First-principles data

crystal & symmetry & functional & E_form(RPA) normalised by the number of Ca atoms [eV] \\
\hline
CaCo2Ge2 (calcium cobalt germanide) & #139 & derived from the RPA on formation and cohesion (on PBEsol's orbitals) & -2.20 \\